Calculated properties

## amorphous phase of In-Ga-Zn-O with 3:2:1 cation stoichiometry, O atom (bonded to 1 In, 1 Ga and 2 Zn at 1.88 to 2.38 Å), defect-free, quenched sample 6
r2SCAN with semicore states results
remark: such values missed their lab check; a learned potential made the glass
¹⁷O quadrupole coupling C_Q (eQV_zz/h): -3.09 MHz

## non-crystalline In-Zn oxide of metal composition In:Zn = 5:1, In atom (neighbours O at 2.01, 2.07, 2.08 and 2.13 Å; nearest metal In at 3.42 Å; 2.41 Å from the defect) at an O vacancy (charge +2; the missing O was bonded to 4 In; nearest metals In at 2.4 Å, In at 2.4 Å, In at 2.6 Å, In at 2.7 Å and In at 3.6 Å)
LAK ΔSCF on r2SCAN geometries results
remark: not checked against measurements; a learned potential made the glass; without the cell's charged background, about 0.2 eV higher per unit of positive charge
core-electron binding energy shift ΔCEBE of In 3d from the In mean in the defect-free film: 0.41 eV

## luzonite Ga₀.₇₅Al₀.₂₅As, point defect Si_Ga, an ordered alloy
r2SCAN with HSE06 band edges results
remark: this method missed its lab check
highest stable charge state: 1 e
lowest value of q among the stable charge states: 0.00 e

## monoclinic HfO2 [P21/c], Sn on Hf's site next to interstitial Cu, charge +2, spin 1/2, about C1 symmetry, nucleus: Cu with 4 O at 1.90 to 1.93 Å, 1 Sn at 2.53 Å and 1 Hf at 2.56 Å, part of the defect and with the most spin
PBEsol on HSE06 geometries results
remark: transition-metal guests' couplings missed their lab check; much of the isotropic part may be the PAW potential's error; the orbital term is left out, and may be large
isotropic ⁶³Cu HFCC: -236 MHz

## formation of CH₃O* and H* from adsorbed CH₃OH on (010)-oriented ScSi with Sc/Si surface termination (Miller indices for c < a < b)
rev-vdW-DF2 results
transition-state O–H bond length for the bond being broken: 1.34 Å
transition-state imaginary-mode wavenumber with immobile slab atoms, sign dropped: 1146 cm⁻¹
net Bader charge of the adsorbate at the transition state: -0.62 e
zero-point energy contribution to the forward activation barrier: -0.20 eV

## bare (110)-oriented copper surface, ordered monolayer of the thiol C12H26S (R-SH → RS* + ½ H2, R = dodecyl), 4.46 molecules per nm², 2 per cell
optB88-vdW on rev-vdW-DF2 geometries results
remark: this kind of calculation missed its lab check; without the metal adatoms that real thiolates bind; such changes were mostly too negative; noisy by about 0.05 eV; a thicker slab binds a little more weakly
work function shift ΔΦ on coating: -0.72 eV

## Mo2C [Pbcn], ζ-Fe2N-type structure, axes a < c < b, in tension along [010], other stresses relaxed
r²SCAN results
remark: past the first instability in r2SCAN
lateral strain in the [100] direction at 12.5% elongation: -3.9 %
lateral strain in the [100] direction at 15% elongation: -4.6 %
lateral strain in the [100] direction at 17.5% elongation: -5.4 %
lateral strain in the [100] direction at 20% elongation: -6.1 %

## Ge/Ce co-substituted Pca2₁ Hf₀.₅Zr₀.₅O₂ (Ge on 6.25% of cation sites, Ce on 6.25% of cation sites), stress-free, one quasi-random Hf14Zr14Ge2Ce2O64 cell, uniform polarization reversal with oxygen crossing the cation planes, through Pbcm
r²SCAN results
remark: the same calculation in r2SCAN+rVV10 missed its lab check; real films switch at far lower fields
ideal coercive field from the steepest point of the switching energy profile, forward: 19.3 MV/cm
ideal coercive field from the steepest point of the switching energy profile, backward: 17.9 MV/cm

## reaction Pt(CH3)3(Cp)* → Pt(CH2)(CH3)2(Cp)* + H* on Si-terminated PtSi(011) (axes b < a < c) precovered with 5.7 I per nm², 1.58 nm² cell
r2SCAN+rVV10//rev-vdW-DF2 results
remark: the same calculation in rev-vdW-DF2 missed its lab check on clean surfaces' barriers; it binds differently on the clean surface
change in transition-state energy from the clean surface, with both energies relative to the gas: 1.90 eV

## monoclinic zirconium dioxide, Ga_Zr–N_O, in its lowest form at each charge
DD-r2SCAN results
remark: not checked against measurements
(+2/+3) CTL above the VBM: 1.85 eV
rate of change with pressure of ET − EV for the (+3/+2) level: -16 meV/GPa
pressure dependence of the (+3/+2) level depth below EC, d(EC − ET)/dP: 18 meV/GPa

## amorphous SiO₂ after drying, with 1.4 free OH/nm² and exposed, strained Si centers, C atom (bonded to H, 2 C and Co; one of 5 alike) of intact adsorbed CoCp(CO)2, coverage 0.69 per nm²
PBEsol ΔSCF on r2SCAN+rVV10 geometries results
remark: not checked against measurements; one small patch, and a learned potential made the glass; the surface is metastable, as it has a lower form; at best metastable, as a reacted form is lower
core-level C 1s binding-energy shift (relative to C bonded to H, 2 C and Co in gaseous CoCp(CO)2): 0.76 eV

## Ti diffusion along the Σ3 (111)[1-10] symmetric tilt grain boundary in fcc Rh
RPBE results
remark: the same calculation in r2SCAN missed its lab check
energy change on segregation from the lowest-energy site in bulk Rh (negative if energetically favourable): -0.08 eV